Within PET-MAD (a learned potential), a (21-30) grain boundary in Ru with O in hole 1 is found to have a segregation energy per defect of -1.69 eV and an excess volume of 0.366 Å. Within PET-MAD (a learned potential), a Σ19(331) grain boundary in Cu with substitutional S at the loose site is found to have a segregation energy per defect of -0.13 eV, a boundary energy of 0.76 J/m² and an excess volume of 1.37 Å. the insertion of SiF2 into the H3Si–GeH3 bond was studied in ωB97M-V (Psi4, def2-TZVPD, basis: jun-cc-pV(T+d)Z), where its singlet-triplet gap of the attacker equals 338.14 kJ/mol. oxygen on Ti(0001), after 37 L of O2 at 400 K was studied in r²SCAN (VASP), where its adsorption energy of the last O atoms equals -6.09 eV and its mean O adsorption energy equals -6.20 eV. substitutional Sn on Si site 4 (1 Ti and 4 Si neighbors) in layer 2 of the a-Ti0.50Si0.50/Si interface (sample 15) was studied in r²SCAN, where its volume added by the dopant equals 8.93 Å³, its energy left once the dopant is taken out equals 0.0016 eV and its volume change left once the dopant is taken out, in size equals 0.18 Å³. substitutional In on the Ge site coordinated by 5 Ti and 1 Ge (site 1) in an amorphous Ti0.50(Si,Ge)0.50 contact layer on Si0.5Ge0.5 (sample 13) was studied in r²SCAN, where its volume added by the dopant equals 2.16 Å³, its energy left once the dopant is taken out equals 0.00088 eV and its volume change left once the dopant is taken out, in size equals 0.013 Å³. Within BEEF-vdW (VASP, free layers: 3, k points: 12, layers: 6), oxygen on Re(0001) at -3% strain is found to have a O adsorption energy at 1/4 ML of -3.16 eV, a O adsorption energy from 1/4 to 1/2 ML of -3.10 eV and a O adsorption energy from 1/2 to 1 ML of -2.71 eV. Within r²SCAN (our DFT code, four layers), O/Pd(111) at +4% strain is found to have a O adsorption energy at 1/4 ML of -1.71 eV and a upright O vibration at 1/4 ML of 409 cm⁻¹. Within r²SCAN (our DFT code, on a learned potential's structure, mesh ang: 22), a Σ19(331) grain boundary in Cu is found to have a boundary energy of 0.907 J/m². Within the mean of r²SCAN and BEEF-vdW, oxygen on a monolayer of Ni on Co(0001) at +3% strain is found to have a O adsorption energy at 1/4 ML of -2.26 eV, a O adsorption energy from 1/4 to 1/2 ML of -1.48 eV and an energy of swapping the top two layers under oxygen of -0.10 eV/atom. Within the mean of r²SCAN and BEEF-vdW, O/Co(0001) at +1% strain is found to have a O adsorption energy at 1/4 ML of -2.64 eV, a O adsorption energy from 1/4 to 1/2 ML of -1.78 eV, a O adsorption energy from 1/2 to 1 ML of -0.95 eV, a change in work function at 1/4 ML of 0.66 eV, a upright O vibration at 1/4 ML of 492 cm⁻¹ and an energy of swapping the top two layers under oxygen of 0.00 eV/atom. a Σ19(116) grain boundary in Mo (structure 2) was studied in r²SCAN, where its boundary energy equals 2.214 J/m², its excess volume equals 0.138 Å and its specific resistance equals 0.886 fΩ m². a Σ5(310) iridium grain boundary with co-segregated interstitial boron (site 1) and interstitial carbon (site 2) was studied in LDA (CP2K, on a learned potential's structure, grid ry: 600, mesh ang: 28, transmission mesh ang: 260), where its specific resistance equals 0.81 fΩ m². Within r²SCAN (our DFT code), O* on the Rh(111)-supported Co monolayer with -4% applied strain is found to have a O adsorption energy at 1/4 ML of -2.92 eV. Within kinetic Monte Carlo on the mean of r²SCAN and BEEF-vdW, oxygen on V(110), after 300 L of O2 at 250 K (remark: a bulk oxide is more stable) is found to have an oxygen coverage of 1 ML. Within r²SCAN, As substituting for Si in plane 4 (site 1, 4 Si neighbors) at the a-Mo0.33Si0.67/Si interface, sample 1 is found to have a volume added by the dopant of 3.47 Å³, an energy left once the dopant is taken out of 0.0012 eV and a volume change left once the dopant is taken out, in size of 0.053 Å³. Within PET-MAD (a learned potential), a Σ19(331) grain boundary in Rh with substitutional F at the loose site is found to have a segregation energy per defect of -2.09 eV, a boundary energy of -0.91 J/m² and an excess volume of 0.874 Å. Within r²SCAN (our DFT code, on a learned potential's structure, mesh ang: 45), a Σ13(510) grain boundary in Cu, second form, with C for its tight atom is found to have a segregation energy per defect of -0.99 eV and a boundary energy of 0.57 J/m². B migration along the Si¹⁺–Si¹⁺–O path at the Si(110)/SiO2 interface under -1.2% strain (model A, entry 30, Si–Si bond length 2.36 Å, Si–O–Si bond angle 143°) was studied in r²SCAN (VASP, relaxed, arrangements: 3, test path: True), where its migration barrier equals 1.01 eV. As hopping along Si¹⁺-Si²⁺-O at a Si(110)/SiO2 interface, model C (entry 38: Si-Si 2.36 Å, Si-O-Si 139°) at -1.2% strain was studied in PET-MAD (a learned potential, repeats: 2x2x1), where its energy change in the hop equals 0.600 eV. Within PET-MAD (a learned potential), a Σ27(115) grain boundary in Ir (structure 2) with H substituted at the tight site is found to have a segregation energy per defect of -0.38 eV, a boundary energy of 1.20 J/m² and an excess volume of 0.472 Å. P substituting for Si in plane 5 (site 1, 4 Si neighbors) at the a-Ti0.50Si0.50/Si interface, sample 17 was studied in r²SCAN (our DFT code, on VASP's structure), where its segregation energy from the bulk equals -0.33 eV and its shift of the electron barrier equals -0.926 eV. Within PET-MAD (a learned potential), F migration along Si²⁺–O–Si³⁺ at the Si(110)/SiO2 interface in charge state -1 (model C, across site 8, Si–O–Si angle 135°) is found to have a migration barrier of 1.61 eV. Within HSE06, the Si³⁺–O–Si⁴⁺ migration path of Ga across site 17 (Si(001)/SiO2 interface, model B, θ(Si–O–Si) = 145°) is found to have a formation energy relative to the atom in crystalline Si of 2.22 eV.